First-principles data

one Ta atom on free-standing monolayer 1T-PtSe2 with one Pt vacancy
functional: rev-vdW-DF2 on r²SCAN+rVV10 geometries
remark: not checked against measurements; may not be converged; the atom pulls one of the sheet's from its place; from below, a trap on the path costs more to leave
barrier to pass through the sheet from where it lands (from above): 3.50 eV
barrier to pass through the sheet from where it lands (from below): 0.96 eV